DFT results

Calculations on Al3B3N3SbP2 (P31m) (-0.75% biaxial strain in the (0001) plane) with TASK yield a median energy of optical excitations of 6.367 eV.
With r²SCAN+D3(BJ)+SOC, we obtain for C3F3BrN2S3 (P2_1/m) an E_f of -0.4 eV/atom.